{"formula": "ScGaSe₂O₆F₂", "sg": "Pm, no. 6", "xc": "PBEsol", "atomic volume [A^3/atom]": 13.5}